Calculated properties

tetragonal RuTiPb2O6 (I4/m, tetragonal), +1.6% uniaxial strain along [001]
functional: r²SCAN
a-axis lattice constant: 5.533 Å
length of lattice vector c: 8.040 Å
density: 8.895 g/cm^3
mean distance to the closest neighbouring atom: 2.110 Å
min. O–1NN distance: 1.957 Å
largest O–ligand distance in the first coordination shell: 2.012 Å

La2RuMnO6 (Fm-3m)
functional: LDA
a-axis lattice constant: 7.666 Å
density: 7.810 g/cm^3
mean distance to the closest neighbouring atom: 2.043 Å